| crystal | space group | system | theory | result |
|---|---|---|---|---|
| NiCo₃Ru₂ | No. 6 | neutral vacant ruthenium site (site 2 of 4), 36-site supercell | DFT-PBEsol | mean density of states in a window of roughly ±0.4 eV centred on EF 1.301 states/eV per atom; spin polarisation of the electronic states near the Fermi level -13.39 %; total magnetic moment per cell 27.29 μ_B; maximum site-projected spin moment 1.713 μ_B |
| damiaoite (In₂Pt) | - | tungsten-for-indium substitution, 1 out of 16 | DFT-PBEsol | mean density of states in a window of roughly ±0.4 eV centred on EF 0.484 states/eV per atom |
| SnW2MoS8 | P-6m2 | Re substituting for Mo, 1 in 4 | rVV10 | mean density of states in a window of roughly ±0.4 eV centred on EF 0.182 states/eV per atom |
| Ni₆BSi₂ | No. 157 | germanium-for-silicon substitution, 1 out of 6 | DFT (r2SCAN) | mean density of states in a window of roughly ±0.4 eV centred on EF 0.466 states/eV per atom |